With DFT (PBEsol), we obtain for the (010) surface of ScAgF4 in P21/c (12.9 Å film) an electron affinity of 4.22 eV.
Calculations on a (11-20) slab of ordered Mg0.2Cd0.8S0.4Te0.6 in R3m (6.6 Å slab) with hybrid DFT (HSE06) yield an electron affinity of 3.57 eV.
With r²SCAN+D3(BJ)-ATM, we obtain for a (010) slab of Mg2ZnO3 in Ama2 (7.9 Å slab) an electron affinity of 3.14 eV.
Calculations on a 2D form of ordered Sn0.5Ge0.5S0.75Se1.25 in Pm (3-layer-thick film) with HSEsol (remark: doubtful) yield an electron affinity of 5.64 eV.